Relaxed structures from a DFT study of the gas-phase silylation Al(N(CH3)2)3 + Si2H6 → Al(N(CH3)2)2(SiH3) + SiH3N(CH3)2

They can include metastable forms and fragments. Learned potentials proposed many of the starting structures.

The products' complex (1 Al, 6 C, 24 H, 3 N and 2 Si atoms, singlet), relaxed in ωB97X-D3(BJ):
36
pbc="F F F"
Al 0.108 0.419 0.47
C 2.858 0.041 0.883
H 3.378 0.517 1.739
H 3.505 -0.791 0.534
H 2.83 0.793 0.074
N 1.524 -0.402 1.224
C 1.515 -1.299 2.356
H 0.485 -1.557 2.646
H 2.002 -0.852 3.247
H 2.047 -2.25 2.143
C 1 -0.98 -1.918
H 0.74 -1.855 -1.31
H 2.07 -0.774 -1.773
H 0.818 -1.211 -2.982
N 0.198 0.19 -1.501
C 0.626 1.384 -2.257
H -0.028 2.234 -2.017
H 0.574 1.198 -3.342
H 1.658 1.65 -1.984
C -2.701 0.078 1.06
H -3.621 -0.324 0.596
H -2.758 -0.118 2.146
H -2.702 1.167 0.91
N -1.511 -0.524 0.466
C -1.492 -1.96 0.729
H -2.33 -2.468 0.217
H -0.555 -2.413 0.373
H -1.579 -2.177 1.808
Si -1.593 -0.159 -1.784
H -2.473 0.969 -1.401
H -2.084 -1.561 -1.76
H -1.51 0.043 -3.285
Si -0.2 2.814 0.852
H -1.253 3.444 -0.007
H 1.044 3.604 0.588
H -0.591 3.131 2.26
